formula & space group & system & functional & result & experiment \\
\hline
orthorhombic SiNF & #29 & - & r2SCAN & density 2.82 g/cm³; cohesive energy 5.63 eV/atom & - \\
cubic CrIr₃ & #221 & - & PBE & density 18.74 g/cm³; energy above competing phases -109 meV/atom; cohesive energy 6.76 eV/atom; states at Fermi level 0.76 per eV per atom & - \\
trigonal Mg₂Hf₃ & #164 & - & r2SCAN & density 8.65 g/cm³; energy above competing phases 64 meV/atom; cohesive energy 4.48 eV/atom; states at Fermi level 0.86 per eV per atom & - \\
orthorhombic Cs₂CdS₂ & #72 & - & r2SCAN+rVV10 & density 4.29 g/cm³; energy above competing phases -37 meV/atom; cohesive energy 3.02 eV/atom & - \\
rhombohedral LuCu₄Be & #160 & - & r2SCAN & density 9.27 g/cm³; energy above competing phases 13 meV/atom; cohesive energy 4.15 eV/atom; states at Fermi level 0.39 per eV per atom & - \\
spinel cadmium gallium oxide & #227 & - & r2SCAN & density 6.57 g/cm³; energy above competing phases -12 meV/atom; cohesive energy 4.45 eV/atom & density = 6.62 g/cm³ (spinel, X-ray density) \\
tetragonal Y₂Tc & #140 & - & PBE & density 6.14 g/cm³; energy above competing phases 104 meV/atom; cohesive energy 5.09 eV/atom; states at Fermi level 1.21 per eV per atom & - \\
orthorhombic Mo₃S₆Br₂ & #38 & - & r2SCAN+D4 & density 4.11 g/cm³; energy above competing phases 70 meV/atom & - \\
tetragonal LaIrGe & #129 & - & r2SCAN+rVV10 & density 10.27 g/cm³; cohesive energy 6.16 eV/atom; states at Fermi level 0.457 per eV per atom & - \\
tetragonal Lu₂Ta₁₅Rh₃ & #123 & without spin polarization & r2SCAN & density 15.65 g/cm³; cohesive energy 7.47 eV/atom; states at Fermi level 0.96 per eV per atom & - \\
monoclinic PdTaNbS₆ & #8 & - & r2SCAN+rVV10 & density 5.42 g/cm³; energy above competing phases 0 meV/atom; cohesive energy 5.20 eV/atom; states at Fermi level 0.12 per eV per atom & - \\
rhombohedral sodium bismuth disulfide (NaBiS₂) & #166 & - & r2SCAN & density 5.14 g/cm³; energy above competing phases -95 meV/atom; cohesive energy 3.20 eV/atom & - \\